cubic Ta (space group Im3̄m, cubic), Sb solute substituting for Ta at the screw dislocation with Burgers vector 1/2⟨111⟩, dislocation with b = 1/2⟨111⟩ lying along ⟨111⟩, defect–image distance 8.5 Å along the line | DFT (PBEsol) | shortest interatomic distance to Sb in the bulk crystal: 2.88 angstrom | net charge on the antimony atom from Löwdin population analysis, in the bulk: 0.06 e